Computed values

| formula | symmetry | system | functional | remark | result |
|---|---|---|---|---|---|
| monoclinic HfO2 | P21/c | C on O's site next to Mg on Hf's site, charge -2, on the O site with 3 Hf at 2.04 to 2.14 Å | r2SCAN meta-GGA | such values missed their lab check, which had only other elements; the frozen core may make Hf's shifts 10 to 20% too large | initial-state Hf 4f BE shift vs. pristine bulk (one atom, 2.2 Å from defect center) -0.69 eV; initial-state Hf 4f BE shift vs. pristine bulk (one atom, 2.3 Å from defect center) -0.88 eV; initial-state Hf 4f BE shift vs. pristine bulk (one atom, 3.6 Å from defect center) -0.58 eV |
| hafnon (HfSiO4) | - | H-Y pair (H(i)–Y(Hf)), charge 0 | r2SCAN meta-GGA | such values missed their lab check, which had only other elements | initial-state Hf 4f BE shift vs. pristine bulk (one atom, 3.1 Å from defect center) 0.20 eV |